{"formula": "Ta-doped 2H-WSe₂ (P63/mmc, 12.5% of W sites substituted, 2.0×10²¹ cm⁻³)", "case": "bulk layered material, ordered neutral dopants, lattice constants fixed at pristine r2SCAN+rVV10 values, SOC neglected", "xc": "LAK on r2SCAN+rVV10 geometries", "remark": "the same calculation in HSE06 missed its lab check; the sampled k-points may miss some valleys", "optical effective mass of holes m*_opt [m_0]": 0.906, "unscreened plasma frequency [eV]": 1.75}
{"formula": "a-Ga₂O₃", "case": "O atom (bonded to 3 Ga; 3.64 Å from the defect) at interstitial H (charge +1; as a hydroxyl; nearest metals Ga at 2.2 Å, Ga at 2.3 Å, Ga at 2.6 Å, Ga at 2.9 Å and Ga at 2.9 Å)", "xc": "HSE06 on r2SCAN geometries", "remark": "such values missed their lab check; a learned potential made the glass; includes a lasting rearrangement of the glass", "¹⁷O quadrupole coupling constant (C_Q) [MHz]": 5.42}
{"formula": "isolated slab with 8 metal-atom layers built from bulk P42/nmc Hf₀.₅Zr₀.₅O₂ in the (112) orientation", "case": "indexing cell: 3.6 × 3.6 × 5.2 Å, cation order: alternating Hf/Zr planes, H₂O coverage: 2 per 37 Å² cell on each face", "xc": "one-shot HSE06 on r2SCAN+rVV10 orbitals and geometries", "remark": "not checked against measurements; it may have no barrier to the lower form; only metastable", "excess energy over the bulk monoclinic (P21/c) polymorph and free H₂O molecules at 0 K [meV per cation]": 180.6}
{"formula": "diamond cubic Si", "sg": "Fd-3m", "case": "F on Si's site, charge +1, F relaxed off the site, no free-carrier scattering", "xc": "HSE06 (partly with r2SCAN force constants) + T-matrix and Boltzmann transport", "remark": "the same calculation in r2SCAN missed its lab check on dopants that give free carriers; from a small supercell, whose images affect the defect strongly; rough, as an atom is too loosely held to be harmonic; rough, as it relaxed to another structure than r2SCAN's; that move may be an artifact of one k-point; rough, as its distortion may be an artifact of one k-point", "lattice thermal conductivity (LTC) with 1 × 10^17 defects/cm^3 at T = 300 K [W/(m K)]": 168, "lattice thermal conductivity at 300 K for a defect concentration of 1 × 10¹⁸ cm⁻³ [W/(m K)]": 147, "κ_lat(300 K) at a defect concentration of 1×10¹⁹ cm⁻³ [W/(m K)]": 91.3, "300 K lattice thermal conductivity at a defect density of 1E20 cm-3 [W/(m K)]": 30.9}
{"formula": "amorphous SiO2 between Mo(110) electrodes with 1.8 more O per nm²", "case": "Mo atom (bonded to 2 O at 2.18 to 2.38 Å and 9 Mo at 2.59 to 3.23 Å; in the electrode's outer plane) in a stack", "xc": "r²SCAN", "remark": "one small model of the interface; the stack has a lower, rebuilt form", "ground-state Bader charge of Mo [e]": 0.43}
{"formula": "gas-phase dissociation S2 → S + S", "case": "parent molecule: disulfur", "xc": "CCSD(T)//ωB97X-D3(BJ)", "remark": "not checked against measurements", "energy required to break the bond at T = 0 K [eV]": 4.29}
{"formula": "interstitial H in amorphous In-Ga-Zn oxide (In:Ga:Zn = 3:1:1)", "case": "168-atom sample no. 3", "xc": "HSE06", "remark": "a learned potential made the glass; the activation energy is too high, to judge by measurements; corrected for the glass's own relaxation", "percolation barrier for migration, referenced to the deepest site, charge +1 [eV]": 1.42}
{"formula": "one In atom on free-standing monolayer 1T-PtS2 with one S vacancy in the upper face", "xc": "RPBE on r2SCAN+rVV10 geometries", "remark": "not checked against measurements", "energy barrier for penetration through the sheet from above, measured from the landing site [eV]": 2.55, "bottom-to-top penetration barrier (E_b) from the as-landed adsorbed state [eV]": 2.31}
{"formula": "SiIN(C(CH₃)(NCH₃))(CH₃)(a) fragmentation to SiN(C(CH₃)(NCH₃))(CH₃)(a) + I(a) on (111)-oriented NiSi₂ with a terminating layer of Si", "xc": "rev-vdW-DF2", "remark": "this method missed its lab check", "intrinsic activation energy of the surface step, from the adsorbed reactant [eV]": 0.24}
{"formula": "CH3C(CH2)CH3 adsorbed on Ru(0001)", "xc": "rev-vdW-DF2", "d_min(C–Ru), adsorbate C to surface Ru [Å]": 2.17, "d_min(H–Ru), adsorbate H to surface Ru [Å]": 2.00, "C–H bond length in the adsorbate [Å]": 1.15, "longest C-C bond length in the adsorbate [Å]": 1.51}
{"formula": "In-Y co-doped wurtzite AlN with 12.5% In and 12.5% Y on the cation sites", "case": "zero stress, one Al₃₆In₆Y₆N₄₈ special quasirandom structure (SQS)", "xc": "r2SCAN+rVV10", "piezoelectrically stiffened longitudinal sound velocity along the c axis [km/s]": 8.70}
{"formula": "HfO₂:Si (polar orthorhombic, Pca2_1) with Si on 6.25% of cation sites and 1.56% of O sites vacant, the vacancies uncompensated", "case": "unstressed, a single quasi-random Hf₃₀Si₂O₆₃ supercell, uniform P reversal in which polar and spacer layers trade places", "xc": "HSE06 on r2SCAN+rVV10 geometries", "remark": "another path to the same state is lower", "calculated band-gap energy (at the transition state) [eV]": 2.8}
{"formula": "underdense amorphous InGaZnO₄ of density 5.53 g/cm³", "case": "Zn atom (with a share of the trapped electrons; neighbours O at 1.88 and 2.10 Å; nearest metal Ga at 2.50 Å; 1.52 Å from the defect) at an O vacancy (charge 0; the missing O was bonded to 2 In, 1 Ga and 1 Zn; nearest metals Zn at 1.5 Å, Ga at 1.6 Å, In at 2.3 Å, In at 2.6 Å and Zn at 3.8 Å)", "xc": "LAK on r2SCAN geometries", "remark": "such values missed their lab check; a learned potential made the glass", "C_Q (e²qQ/h) of ⁶⁷Zn [MHz]": -43.5, "quadrupolar asymmetry": 0.89}
{"formula": "gaseous Ru(CO)3(py)⁺", "case": "cation of: tricarbonyl(pyridine)ruthenium", "xc": "ωB97M-V//ωB97X-D3(BJ)", "spin degeneracy of the electronic ground state": 2}
{"formula": "clean W(110) surface", "case": "diethyl disulfide adsorbed, slab cell with a surface area of 1.13 nm²", "xc": "r2SCAN+rVV10", "remark": "a lower, reacted state exists", "non-dissociative adsorption energy (negative if bound) [eV]": -2.51}
{"formula": "beryllium", "sg": "P6₃/mmc, no. 194", "case": "I2-type BSF on (0001)", "xc": "r²SCAN", "remark": "rough", "dilatation normal to the fault plane [Å]": 0.06}
{"formula": "P21/c Hf₀.₅Zr₀.₅O₂", "case": "on a (011) polar-phase template at -3% epitaxial strain, in its own energetically favored orientation, one Hf₁₆Zr₁₆O₆₄ quasirandom configuration", "xc": "r2SCAN+rVV10", "Born effective charge Z* of Hf (average) [e]": 5.20, "Born effective charge Z* of Zr (average) [e]": 5.27, "Born effective charge Z* of O (average) [e]": -2.62}
{"formula": "2H-MoTe₂ (space group P63/mmc) with P replacing 2.08% of the Te atoms (5.4×10²⁰ cm⁻³)", "case": "bulk layered crystal, periodic array of neutral dopants, at the undoped r2SCAN+rVV10 lattice, site symmetry 3m", "xc": "r2SCAN+rVV10", "remark": "not checked against measurements", "mean NN distance d_NN of P [Å]": 2.396, "P off-center displacement [Å]": 0.43, "mag. moment/dopant [μB]": 0.94, "average nearest-neighbor distance of the replaced atom in the undoped crystal [Å]": 2.722}
{"formula": "bimolecular surface reaction of CoCl₂ and BH₂ adsorbates to CoCl and BH₂Cl adsorbates on the (0001) face of cobalt", "xc": "optB88-vdW//rev-vdW-DF2", "remark": "the same calculation in rev-vdW-DF2 missed its lab check; the saddle is only one stage's, and another may be higher; DFT didn't follow the whole path", "activation barrier with respect to the separately adsorbed reactants [eV]": 0.54}
{"formula": "amorphous 4:1:1 indium-gallium-zinc oxide", "case": "In atom (with a share of the trapped electrons; neighbours O at 2.08, 2.15 and 2.16 Å; nearest metal Zn at 2.74 Å; 1.78 Å from the defect) at an O vacancy holding one H (charge -1; as H on metal; the missing O was bonded to 1 In and 2 Ga; nearest metals Zn at 1.7 Å, In at 1.8 Å, In at 2.3 Å, In at 2.4 Å and Ga at 3.5 Å)", "xc": "r²SCAN", "remark": "not checked against measurements; a learned potential made the glass; metals trap two of the electrons, and in HSE06 such forms are almost never as stable as charge +1; without the cell's charged background, about 0.2 eV higher per unit of positive charge; with the core hole its sign may differ", "In 1s BE shift (initial state only) vs. mean In BE of the defect-free film [eV]": 0.66, "In 1s binding energy shift in the initial-state approximation, relative to the same atom without the defect [eV]": 0.27}
{"formula": "added Ag atom in a-Ta₄₀W₃₅Si₂₅", "case": "seeded in the largest open-volume sites and relaxed, site-averaged", "xc": "PBEsol on r2SCAN geometries", "remark": "the same calculation in r2SCAN missed its lab check; a learned potential made the glass; other atoms move most in some hops; the glass settled further at some sites; single hops understate the barrier to diffusion", "activation energy of the lowest-barrier elementary jump [eV]": 1.41, "insertion energy at the transition state of the easiest hop, with respect to bulk Ag [eV]": 3.09}
{"formula": "gaseous BeH2", "case": "name: beryllium dihydride", "xc": "ωB97M-V//ωB97X-D3(BJ)", "H(1s) character of the hole left by vertical ionisation [%]": 93, "share of the vertical-ionization hole orbital not accounted for by the isolated atoms' occupied shells [%]": 7, "rms radius of the hole orbital for vertical ionization [Å]": 1.5}
{"formula": "gas-phase reaction Co(SiCl3)(CO)4 → Co(CO)4 + SiCl3", "xc": "a collision-limit estimate on CCSD(T)//PBE0-D3(BJ)", "remark": "not checked against measurements; a large T1 diagnostic", "upper-bound log10 k(p→∞) at 200 °C, with k in s⁻¹": -9.1, "upper-bound log10 k(p→∞) at 300 °C, with k in s⁻¹": -3.9, "upper-bound log10 k(p→∞) at 400 °C, with k in s⁻¹": -0.2}
{"formula": "alpha-quartz silica", "sg": "P3₂21, no. 154", "case": "Nᵢ center, net magnetization 0 μB (q = +1), 1 μB (q = 0)", "xc": "r²SCAN", "remark": "such energies were too low in their lab check", "classical (Franck-Condon) emission energy for radiative electron capture at charge +1 [eV]": 3.69, "vertical absorption energy for exciting an electron from the defect at charge 0 to the conduction band [eV]": 6.46, "vertical PL energy, valence band hole captured by the defect at q = 0 [eV]": 0.15, "vertical optical ionization energy, hole to the valence band, initial charge state +1 [eV]": 2.92}
{"formula": "gas-phase dissociative electron attachment e⁻ + Si(NMe2)2 → Si(NMe2)⁻ + NMe2", "xc": "ωB97M-V//ωB97X-D3(BJ)", "remark": "not checked against measurements; a ground state's spin is unsure", "0 K thermochemical limit for the reaction [eV]": 3.54}
{"formula": "Zr-doped wurtzite Zn₀.₆₇Mg₀.₃₃O with Zr on 4.17% of cation sites and charge-compensating vacancies on 4.17% of cation sites", "case": "no applied stress, one SQS realization with cell contents Zn₂₈Mg₁₆Zr₂O₄₈, uniformly poled (one domain)", "xc": "LDA", "remark": "not checked against measurements", "e33 [C/m2]": 1.71, "e31 [C/m2]": -0.51, "e15 [C/m2]": -0.39, "piezoelectric modulus e31,f of a laterally clamped film [C/m2]": -1.85}
{"formula": "initially clean NiSi(010) (Pnma setting, b the shortest axis) after adsorption of 7.1 I/nm²", "case": "A = 1.13 nm² per surface cell", "xc": "RPBE//r2SCAN+rVV10", "remark": "a rebuilt layer, which a real surface needn't reach; the starting surface has a lower form", "E_vac − E_F [eV]": 4.98, "change in work function from the unmodified surface [eV]": 0.43}
{"formula": "monoclinic zirconium dioxide", "case": "V_Zr center, net magnetization 0 μB (q = -2), 1 μB (q = -3), metastable geometry for q = -2", "xc": "r²SCAN", "remark": "one charge is never the lowest (negative U); from an extrapolated curve; such values missed their lab check", "structural relaxation energy of the q = -2 state from the atomic positions of the q = -3 state [eV]": 2.56, "structural relaxation energy of the q = -3 state from the atomic positions of the q = -2 state [eV]": 4.02}
{"formula": "wurtzite-structure Al₀.₆₇Sc₀.₃₃N with 16.7% of its cation sites occupied by Ga", "case": "(0001) film, biaxial strain ε = +1%, one Al₂₄Sc₁₆Ga₈N₄₈ quasirandom cell, lowest-lying unconstrained +P to −P path found, 48 f.u.", "xc": "PBEsol", "remark": "not checked against measurements", "ΔE_sw (switching barrier) [meV per formula unit]": 65.0}
{"formula": "gaseous [GaI3]2", "case": "name: gallium triiodide dimer", "xc": "ωB97M-V//ωB97X-D3(BJ)", "I(5p) character of the hole left by vertical ionisation [%]": 98, "rms radius of the hole orbital for vertical ionization [Å]": 2.9}
{"formula": "aluminum arsenide", "sg": "F-43m, no. 216", "case": "tensile loading in the [111] direction, uniaxial stress state", "xc": "r²SCAN", "lateral strain in the [1-10] direction at 15% elongation [%]": -1.7, "lateral strain in the [1-10] direction at 17.5% elongation [%]": -1.7, "lateral strain in the [1-10] direction at 18.8% elongation [%]": -1.7, "lateral strain in the [1-10] direction at 20% elongation [%]": -1.7}
{"formula": "bare Mo(110)", "case": "Mo(C6H6)2 adsorbed on a full inhibitor layer of bis(dimethylamino)dimethylsilane (bound by SiMe2(NMe2)2 → SiC6H17N2* + ½ H2; 2.0 per nm²), 1.54 nm² cell, gas at 10 Pa", "xc": "transition-state theory on r2SCAN+rVV10", "remark": "not checked against measurements; a structure isn't fully relaxed; with estimated vibrations", "log10 θ_eq of the intact molecule at 250 °C, neglecting reactions": -6.7}